Computed values

R-3m KLuS2(10-14) on I4mm Pb2ZrTiO6(110) [perovskite (100)]
functional: r²SCAN+rVV10
work of interfacial separation: 1.55 J/m²
smallest cross-interface atomic separation: 2.31 angstrom
potential step due to the interface dipole: 0.38 eV

I-42d AgAlTe2(110) on F-43m InAs(110), fit 2
functional: HSE06
remark: this method missed its lab check
valence band offset of AgAlTe<sub>2</sub> with respect to InAs: -0.13 eV
conduction band offset of AgAlTe<sub>2</sub> with respect to InAs: 1.54 eV

Pd(111)/CoSi<sub>2</sub>(111) (fluorite structure) stack
functional: r²SCAN+rVV10
interfacial distance: 1.83 angstrom

tetragonal NbTe<sub>4</sub>(100)/tetragonal Zr<sub>3</sub>GeO<sub>8</sub>(101) interface
functional: r²SCAN+rVV10
smallest cross-interface atomic separation: 2.96 angstrom
potential step due to the interface dipole: -0.34 eV

PdSn deposited on Ge(001)
functional: r²SCAN
interfacial energy: 0.76 J/m²

hexagonal InN(10-10) on top of cubic C(110)
functional: r²SCAN+rVV10 with HSE06 band edges
valence band offset of InN with respect to C: 0.30 eV
conduction band offset of InN with respect to C: -4.32 eV

TiPt<sub>8</sub> deposited on β-Ga<sub>2</sub>O<sub>3</sub>(001)
functional: r²SCAN with HSE06 band edges
remark: this method failed its lab check
electron barrier height: 0.79 eV
hole barrier height: 3.39 eV

hexagonal MoTe<sub>2</sub>(0001) on top of trigonal CaZn<sub>2</sub>P<sub>2</sub>(0001)
functional: r²SCAN+rVV10 with HSE06 band edges
valence band offset of MoTe<sub>2</sub> with respect to CaZn<sub>2</sub>P<sub>2</sub>: -0.57 eV
conduction band offset of MoTe<sub>2</sub> with respect to CaZn<sub>2</sub>P<sub>2</sub>: -0.86 eV